DFT results

formula, symmetry, case, method, result
C7H8Te, "P21, no. 4", -, rVV10, mass density 2.043 g cm⁻³; mean distance to the closest neighbouring atom 1.187 angstrom; unit-cell edge length a 5.620 angstrom; lattice parameter b 6.456 angstrom; c-axis lattice parameter 10.22 angstrom; angle between the a and c axes of the conventional cell 105.5 °
Ba6NiAg, P-31c, -, DFT-r2SCAN, mass density 3.953 g cm⁻³; mean distance to the closest neighbouring atom 3.142 angstrom; unit-cell edge length a 7.926 angstrom; c-axis lattice parameter 15.30 angstrom; mean distance between the silver site and the 6 closest atoms 3.361 angstrom
S3 Sr1 Y2, "P-3m1, no. 164", "initial symmetry P-3m1, configuration 2", DFT-r2SCAN, mass density 4.371 g cm⁻³; mean distance to the closest neighbouring atom 2.809 angstrom; unit-cell edge length a 4.004 angstrom; c-axis lattice parameter 9.893 angstrom; closest interatomic contact involving yttrium 2.752 angstrom
Au2 Cu1 Sn1, "P4/mmm, no. 123", -, DFT-r2SCAN, mass density 13.71 g cm⁻³; mean distance to the closest neighbouring atom 2.900 angstrom; unit-cell edge length a 4.150 angstrom; c-axis lattice parameter 4.051 angstrom; mean distance between the gold site and the 12 closest atoms 2.911 angstrom